| Crystal | System | Theory | Remark | Mean ICOHP per F–Ge bond, added F with 1 Ge neighbours [eV] | Average covalent bond order ICOBI between F and Ge for newly added F bonded to 1 Ge |
|---|---|---|---|---|---|
| Ge(110)-H surface (one H on each top Ge atom) at an adsorbed HF coverage of 4.4 per nm² | cell area 1.36 nm² | r2SCAN+rVV10 | a rebuilt layer, which a real surface needn't reach; from a provisional projection | -7.30 | 0.67 |